Simulation summary

Si(111), with one Br on each top Si atom, etch step (*Si)3SiBr + NH3(g) → (*Si)3Si(NH2) + HBr(g) (NH3 replacing Br), 1.15 nm² cell by HSE06-D3(BJ)//r2SCAN+rVV10 with a CCSD(T) cluster correction (remark: not checked against measurements) → adsorption energy before reaction (negative if bound) -0.15 eV, reaction energy (from the separated reactants to the separated products) 0.44 eV, reaction energy (from the separated reactants to the adsorbed products, before desorption) 0.18 eV, desorption energy of the gaseous product 0.26 eV
Ir(CH3C(O)CHC(CH2)O)(C2H4)2 on Ir(100) by rev-vdW-DF2 (remark: this method missed its lab check; a bond is so stretched that an adsorbate may be little more than its pieces) → formation energy (against Ir(s), CH4(g), H2O(g) and H2(g)) 6.71 eV
low-density a-InGaZnO4 (ρ = 4.75 g/cm³), O atom (neighbours In at 2.08 Å (which has 5 O), In at 2.16 Å (6 O), In at 2.17 Å (5 O)), defect-free, melt-quenched sample 5, broadened by 1 eV, energy scale aligned to the experimental peak of ZnO by LAK with a full core hole on r2SCAN geometries (remark: such values missed their lab check; a learned potential made the glass) → onset of the O K-edge absorption (where the cross-section reaches 0.25 Mb) 530.44 eV, centroid of the O K-edge absorption (over 528 to 548 eV) 538.18 eV, peak energy of the O K-edge absorption (1st of 3 peaks) 531.8 eV, peak energy of the O K-edge absorption (2nd of 3 peaks) 539.0 eV, peak energy of the O K-edge absorption (3rd of 3 peaks) 547.1 eV
monoclinic zirconia in P21/c, substitutional Si on the Zr site next to substitutional Si on the Zr site (Si_Zr–Si_Zr), charge 0, C1 symmetry, local vibrational mode: the 2nd highest of 3 by r²SCAN (remark: its lab check passed, but had no case like this) → harmonic wavenumber 888 cm-1, harmonic wavenumber (72-site cell, one k-point) 896 cm-1, harmonic wavenumber (³⁰Si in place of ²⁸Si at both of the defect's Si) 877 cm-1